{"formula": "Ga_Al at the Σ7 (321)[-111] STGB in fcc Al", "case": "1 Ga per 0.30 nm² of GB, tension ⊥ GB, 0 K, fixed lateral cell, 52-site bicrystal, min. lateral size 4.9 Å, GB–GB distance 14 Å, ε = 0 at the clean bicrystal's length", "xc": "r2SCAN meta-GGA", "remark": "not fully relaxed", "distance from the center of the largest void to the nearest nucleus at 27% strain [Å]": 3.2, "maximum lateral displacement between neighbouring atoms at 27% strain [Å]": 2.4}